First-principles data

Crystal	Theory	Remark	hop frequency per pathway for crossing the descending step at 25 °C [s⁻¹]	hop frequency per pathway for crossing the descending step at 100 °C [s⁻¹]	hop frequency per pathway for crossing the descending step at 250 °C [s⁻¹]	hop frequency per pathway for crossing the descending step at 400 °C [s⁻¹]
a single Au adatom at a close-packed step of Ir(100)	transition-state theory on RPBE with r2SCAN+rVV10's prefactor	the same calculation in r2SCAN+rVV10 missed its lab check on barriers	1500	100000	1.3e+07	1.8e+08
Mg monomer at a close-packed step on Al(100)	transition-state theory on RPBE with r2SCAN+rVV10's prefactor	the same calculation in r2SCAN+rVV10 missed its lab check on barriers	38000	1.8e+06	1.5e+08	1.7e+09
isolated Al adatom at the B-type step (triangular microfacet) on Os(0001)	transition-state theory on RPBE with r2SCAN+rVV10's prefactor	the same calculation in r2SCAN+rVV10 missed its lab check on barriers	1.9e+07	2.2e+08	3.8e+09	1.8e+10
isolated Bi adatom at the B-type step (triangular microfacet) on Au(111)	transition-state theory on RPBE with r2SCAN+rVV10's prefactor	the same calculation in r2SCAN+rVV10 missed its lab check on barriers	360	32000	5.5e+06	9.4e+07
isolated Pt adatom at the B-type step (triangular microfacet) on Hf(0001)	transition-state theory on PBEsol	the same calculation in r2SCAN+rVV10 missed its lab check on barriers	1.1e-14	2.1e-09	0.0023	5.0
isolated Cu adatom at the B-type step (triangular microfacet) on Zn(0001)	transition-state theory on r2SCAN+rVV10	this method missed its lab check on barriers; only a scale, as the barrier is under 3 kT	3.7e+11	5.2e+11	7.7e+11	9.5e+11
isolated Cr adatom at the B-type step (triangular microfacet) on Ag(111)	transition-state theory on RPBE with r2SCAN+rVV10's prefactor	the same calculation in r2SCAN+rVV10 missed its lab check on barriers	1.7e+06	2.8e+07	6.9e+08	4e+09
a single Pt adatom at a B step (with a triangular microfacet) of Ru(0001)	transition-state theory on PBEsol	the same calculation in r2SCAN+rVV10 missed its lab check on barriers	36000	1.2e+06	6.3e+07	5.7e+08